According to DFT-PBEsol, Li4AgCl5 (No. 160) (+2% uniaxial strain along [1-100]) has an elastic strain energy of 0.458 meV/atom and an axial stress under uniaxial loading (tensile positive) of 0.354 GPa.
At the DFT-r2SCAN level, Ta2HfSi3C6 (No. 156) shows a mass per unit volume of 7.709 g cm⁻³, an average nearest-neighbor distance ⟨dNN⟩ of 1.971 Å, a length of lattice vector a of 3.243 Å, a unit-cell edge length c of 16.47 Å and an average nearest-neighbor distance at the 4-coordinate Hf site of 2.124 Å.
According to DFT-r2SCAN, W2Co3Cu (No. 166) (on the lattice of Nb2Co3Cu) (remark: doubtful: the cells may be in different spin or electronic states, so their differences needn't come from the stated change; without LO-TO splitting) has a highest Γ-point phonon frequency of 412 cm^-1.
According to DFT-HSE06, GaAlB3N5 (No. 160) (at 5 GPa) has a volume change of -1.707 %.
According to DFT-HSE06, CdZn4Se4Te (No. 160) has a theoretical direct band gap of 0.663 eV.
According to DFT-PBEsol, Fe2Co3 (No. 139) has a magnetic moment per atom of 2.07 μB/atom.
At the HSEsol level, InAl3N2P2 (No. 8) (remark: doubtful) shows a theoretical energy band gap of 0.30 eV.
According to DFT-r2SCAN, C40 CrSi2 (P6222) (-3% biaxial strain in the (0001) plane, other dimensions held) has an elastic strain energy of 37.71 meV/atom and a mean biaxial stress (tension positive) of -18.88 GPa.